Computed values

Crystal & Functional & Work per unit area to separate the interface into two free surfaces [J m⁻²] & Shortest interatomic distance across the interface [angstrom] & Work function difference (film minus the substrate) [eV] \\
\hline
P6/mmm CoSn(10-10) on Fm-3m TaN(100), fit 2 & r2SCAN+rVV10 & 2.24 & 1.93 & 1.32 \\